LiPdH<sub>3</sub> in #167, spin-orbit: if heavy
functional: r²SCAN with the coupling to phonons
Sommerfeld coefficient γ (r2SCAN, SOC-corrected where applicable): 1.93 mJ/(mol K²)

orthorhombic NiGe(101) in #62, NSP calculation
functional: r2SCAN meta-GGA
surface energy per unit area: 1.5 J/m²

Lu2W3O12 in Ia-3d
functional: r²SCANh
computed band gap: 6.0 eV

Hg<sub>7</sub>Ge<sub>5</sub>F<sub>18</sub> in #150
functional: r²SCAN+D4
cell volume per atom: 17 A^3/atom

Cs<sub>3</sub>Ag in #63, NSP calculation
functional: r2SCAN meta-GGA
formation energy from the elements: 0.0 eV per atom

Sn<sub>4</sub>Sb<sub>2</sub>Te in #166
functional: r2SCAN meta-GGA
formation energy from the elements: -0.1 eV per atom

NaBiSe<sub>2</sub> in #141
functional: HSE06 hybrid DFT
computed band gap: 0.9 eV

MgAlRhO4 in Imma, temperature: 300, grain: 20
functional: r2SCAN meta-GGA
lattice thermal conductivity along [001] at 300 K obtained by solving the BTE with r2SCAN force constants: 45.52 W/mK

Li2BiInS4 in P2/c
functional: r2SCAN meta-GGA
high-frequency relative permittivity: 9.15
min. optical phonon freq.: 50 cm⁻¹
ω<sub>max</sub>(Γ) with LO–TO splitting: 328 cm⁻¹
maximum refractive index n over all polarization directions: 3.17
average In BEC: 4.91 e

Ag2CdSiTe4 in I-42m
functional: r²SCAN+rVV10
cell volume per atom: 31 A^3/atom

half-Heusler ZrNiGe, carriers: holes
functional: full matrix elements in PBEsol, on HSE06's bands
full-matrix-element hole mobility: 99 cm2/V·s

LaCd<sub>2</sub>ZnP<sub>3</sub> in #63, temperature: 300
functional: r²SCAN+rVV10
lattice thermal conductivity along [001] at 300 K obtained by solving the BTE with r2SCAN force constants: 1.55 W/mK